Simulation summary

rev-vdW-DF2 predicts that the band of the Al-O stretch of O bonded to Al and Hf (mixed with the Hf-O stretch of OH bonded to Hf; one mode per cell) at the reacting site after the step Hf-O-H* + AlMe3 → Hf-O-AlMe2* + CH4 (earlier: HfCl4 binds at O-H and loses Cl as HCl, then H2O replaces the grafted group's Cl with OH, releasing HCl (three times)) on α-cristobalite SiO2(101) with 4.9 single silanols per nm² (1.6 nm² cell) (remark: the product may have lower forms) has a mean length of the stretching bonds of 1.819 Å.